thermal ALD of Ir on Ir(100) from IrCp(CO)2, then O2, doses: 10 Pa for 2 s then 100 Pa for 10 s, with 5 s purges / a mean-field microkinetic model on r2SCAN+rVV10//rev-vdW-DF2 (worse than guessing on published processes) (remark: this model missed its lab check; the precursor already loosens a ligand as it lands; the model has no sink for the precursor's carbon, so any that stays limits growth) / ALD window start temperature (temperature scan 50 to 400 °C): 100 °C
thermal ALD, Cu(hfac)2 → H₂O₂, Cu on Cu(111), doses: 10 Pa for 2 s then 100 Pa for 10 s, with 5 s purges, hfac: hexafluoroacetylacetonate / a mean-field microkinetic model on optB88-vdW//rev-vdW-DF2 (worse than guessing on published processes) (remark: this model missed its lab check; the precursor already loosens a ligand as it lands; the model has no sink for the precursor's carbon, so any that stays limits growth; saturation is unsure, as dense layers rebuild the surface) / ALD window start temperature (temperature scan 50 to 400 °C): 275 °C
thermal ALD of Ru on Ru(10-15) from Ru(dmpd)2, then H2O, doses: 10 Pa for 2 s then 100 Pa for 10 s, with 5 s purges, dmpd: 2,4-dimethylpentadienyl / a mean-field microkinetic model on optB88-vdW//rev-vdW-DF2 (worse than guessing on published processes) (remark: this model missed its lab check; every site acts as a step edge in the model; the precursor already loosens a ligand as it lands; the model has no sink for the precursor's carbon, so any that stays limits growth) / ALD window start temperature (temperature scan 50 to 400 °C): 175 °C
thermal ALD Rh on Rh(100), pulse sequence [RhCl(PF₃)₂]2 → O₃, doses: 10 Pa for 2 s then 100 Pa for 10 s, with 5 s purges / a mean-field microkinetic model on r2SCAN+rVV10//rev-vdW-DF2 (worse than guessing on published processes) (remark: this model missed its lab check; saturation is unsure, as dense layers rebuild the surface) / ALD window start temperature (temperature scan 50 to 400 °C): 350 °C / upper edge of the ALD window within the scanned range of 50 to 400 °C: 400 °C